DFT results

1. Cr1 Pd14 Te1 [P4/mmm, tetragonal], neutral tellurium-on-palladium antisite (TePd) (site 3 of 5), 32-atom supercell: r2SCAN (remark: doubtful) net spin moment of the cell 6.635 μB
2. Cd2 Mg1 Te6 Zn3 [Pm, monoclinic], gallium replacing zinc (GaZn) (site 3 of 3), substitution level 1/12: r2SCAN+D4 (remark: doubtful) net spin moment of the cell 0.500 μB, largest spin moment on one atom 0.123 μB